1. tetragonal TaNb2O6 (P42/mnm, No. 136), (100) surface plane: DFT-r2SCAN (remark: perhaps lowered by a distortion) surface energy per unit area 1.17 J m-2
2. tetragonal V2Mn5Co2Al3 (I4mm, No. 107), (001) surface plane: DFT-r2SCAN surface energy per unit area 1.73 J m-2
3. orthorhombic KTlS (Pnma, No. 62), (100) surface plane: DFT-PBEsol surface energy per unit area 0.24 J m-2
4. orthorhombic TiRuSi (Pnma, No. 62), (201) surface plane: DFT-r2SCAN surface energy per unit area 2.32 J m-2
5. hexagonal Ti3Si (P63/mmc, No. 194), (30-31) surface plane: DFT-r2SCAN surface energy per unit area 2.06 J m-2
6. Zn6Ga2Sb4Te5 (P21), (920) surface: r2SCAN+rVV10 (remark: may be polar) surface energy per unit area 0.55 J m-2
7. trigonal Cu9Zn7Ga2 (P-31m, No. 162), (11-22) surface plane: DFT-r2SCAN surface energy per unit area 1.23 J m-2
8. monoclinic Cs5SiBiAs2 (P21/m, No. 11), (101) surface plane: DFT-r2SCAN surface energy per unit area 0.14 J m-2
9. orthorhombic MgAl3As3Te (Pmn21, No. 31), (230) surface plane: DFT-r2SCAN surface energy per unit area 0.54 J m-2
10. tetragonal Mg2GaSbN4 (I-4, No. 82), (001) surface plane: DFT-r2SCAN (remark: may be polar) surface energy per unit area 1.91 J m-2
11. hexagonal Zr3S2 (P63/mmc, No. 194), (10-16) surface plane: DFT-r2SCAN surface energy per unit area 1.74 J m-2
12. trigonal Li3BO (P-3m1, No. 164), (0001) surface plane: DFT-r2SCAN surface energy per unit area 0.16 J m-2
13. triclinic K3Pb5ThF17 (P1, No. 1), (010) surface plane: DFT-r2SCAN surface energy per unit area 0.35 J m-2
14. monoclinic NO2F (nitryl fluoride) (Cc, No. 9), (31-2) surface plane: r2SCAN+rVV10 surface energy per unit area 0.15 J m-2
15. monoclinic V5Se2S6 (C2/m, No. 12), (010) surface plane: DFT-r2SCAN surface energy per unit area 0.68 J m-2
16. tetragonal Hf2GeO6 (P42/mnm, No. 136), (110) surface plane: DFT-r2SCAN surface energy per unit area 1.09 J m-2